DFT results

- tetragonal ordered Hf0.5Zr1.5P (I4mm), on the lattice of HfTi3P2: r²SCAN+SOC density of states within about 0.2 eV of the Fermi energy 0.430 states/eV per atom
- tetragonal CuPb2O2F2 (I4/mmm): r²SCAN+rVV10 density of states within about 0.2 eV of the Fermi energy 0.121 states/eV per atom